Simulation summary

Compound  Space group  Theory  Result
Al2 As1 In2 N3  R3m, #160  PBEsol  density of states within about 0.2 eV of the Fermi energy 0.157 states/eV per atom
Al3 Ba2 Ga1 Te8  P-42m, #111  HISS  conduction-band effective mass 0.30 m₀